r2SCAN, with HSE06's ε∞ gives IrLi₄O₄ (I4/m, tetragonal) a highest vibration at Γ, with the longitudinal shift of 767 cm⁻¹.